Calculated properties

IrO2 (space group P42/mnm), tantalum diffusing by the vacancy mechanism, substitutional on the Ir site, paired with V_Ir by r2SCAN meta-GGA (remark: not checked against measurements; a lower path may be missing; activation energies built on it missed their lab check) => diffusion barrier along [001] 5.59 eV, upper-bound activation energy for migration in three dimensions 5.74 eV, energy of the highest solute–vacancy exchange transition state above the lowest-energy solute–vacancy pair 3.56 eV